First-principles data

When Ge₁₃Si [R3] is calculated with r²SCAN, the a-axis length is 10.58 Å and the length of lattice vector c is 9.793 Å. When a sheet of TiMo4S8Se2 is calculated with LDA (remark: doubtful), the ionization energy is 5.96 eV. When Al₃Ga₅Se₇Te [P3m1] is calculated with rVV10, the G_VRH is 17.05 GPa, the polycrystalline Young's modulus (Hill) is 43.13 GPa, the elastic stiffness c11 is 84.23 GPa and the elastic stiffness c12 is 23.49 GPa. When the neutral Sr self-interstitial (Srᵢ) in O₆PbSrTe [P312] (27-atom cell, from the pure elements) is calculated with SCAN (remark: doubtful: it includes the strain energy of another functional's geometry), the defect formation enthalpy ΔH_f is -3.76 eV. When Te substituting for S (site 1 of 4) in In3GaS4 [P2/m] (1 in 16) is calculated with HSE, the theoretical largest E_g near the Fermi energy is 2.046 eV and the theoretical E_LUMO − E_HOMO is 2.046 eV. We ran r²SCAN on the gold silver germanide Au₅Ag₄Ge [P4/mmm] and found that its E_f is 0.00 eV atom⁻¹. We ran r²SCAN on the intermetallic TiTaMo₄(010) surface [Cmmm] (19.1 Å film) and found that its average distance from each atom to its closest neighbor is 2.687 Å, its z_max − z_min of the slab's atomic positions is 17.33 Å and its minimum nearest-neighbour distance is 2.646 Å. We ran GGA-PBEsol on a neutral Ag interstitial in CaAgZnSi2 [I-4m2] (25-atom cell) and found that its D(E) averaged from about 0.4 eV below to about 0.4 eV above E_F is 0.181 states/eV per atom. We ran optPBE-vdW on the intermetallic La₂RuZn₄(100) surface [P4/nmm] (10.6 Å film) (remark: doubtful: it includes the strain energy of another functional's geometry) and found that its surface energy σ is 1.01 J m⁻². We ran HSE12s on the potassium cobalt selenide KCo₂Se₂ [I4/mmm] and found that its theoretical VBM–CBM gap is 0.00 eV. When the BaF₆Si(110) surface [Fm3̄m] (6.0 Å film) is calculated with r²SCAN+D4, the E_vac − E_CBM is 1.68 eV. We ran optPBE-vdW on a (110)-oriented surface of cobalt zinc silicide Co₂ZnSi [P4/mmm] (11.4 Å film) and found that its electron work function is 5.02 eV.